Computed values

We ran r²SCAN with HSE06 band edges on Au on C's site in C in Fd-3m (remark: such peaks were too low in GaN) and found that its emission peak if radiative (electron capture at charge +1) is 3.31 eV.